Simulation summary

At the r²SCAN+rVV10 level, the short-circuited TiN(111)/Pca2_1-Hf0.5Zr0.5O2(001)/TiN(111) heterostructure with each electrode terminated by its Ti plane (8 cation planes thick, ordered alloy, rock-salt TiN strained to fit the film, abrupt single-domain model, polarization counted from cubic fluorite, with W in place of all the outermost cations and 1 O added for each outermost cation at its top interface) (remark: not checked against measurements; sensitive to spin; such voltages were far off in lab checks, mostly with the wrong sign) shows a built-in potential at zero displacement field (top minus bottom electron barrier) of 1.62 V.
At the RPBE on r²SCAN+rVV10 geometries level, the short-circuited TiN(111)/Pca2_1-HfO2(001)/TiN(111) heterostructure with each electrode terminated by its Ti plane (8 cation planes thick, rock-salt TiN strained to fit the film, abrupt single-domain model, polarization counted from cubic fluorite, with 1/2 O removed and 1/2 F added for each outermost cation at its top interface) (remark: not checked against measurements; such voltages were far off in lab checks, mostly with the wrong sign) shows a built-in potential at zero displacement field (top minus bottom electron barrier) of -0.05 V.
At the r²SCAN+rVV10 level, the short-circuited TiN(111)/Pca2_1-ZrO2(001)/TiN(111) heterostructure with each electrode terminated by its Ti plane (8 cation planes thick, rock-salt TiN strained to fit the film, abrupt single-domain model, polarization counted from cubic fluorite, with 1/2 O added for each outermost cation at its top interface) (remark: not checked against measurements; a band edge is near the Fermi level in r2SCAN+rVV10, so carriers may spill into the film; electrons in the film probably pin an interface's barrier; such voltages were far off in lab checks, mostly with the wrong sign) shows a built-in potential at zero displacement field (top minus bottom electron barrier) of -0.11 V.
According to r²SCAN+rVV10, a shorted capacitor of tetragonal (P4mm) PbZr0.5Ti0.5O3 (001) between Rh-ended RhAl(001) electrodes (16 cation planes thick, ending in (Zr,Ti)O2 below and PbO above, ordered alloy, CsCl-type RhAl strained to fit the film, abrupt single-domain model) (remark: not checked against measurements; the electrode is strained by up to 5.2%; a band edge is near the Fermi level in r2SCAN+rVV10, so carriers may spill into the film; such voltages were far off in lab checks, mostly with the wrong sign) has a built-in potential at zero displacement field (top minus bottom electron barrier) of 0.64 V.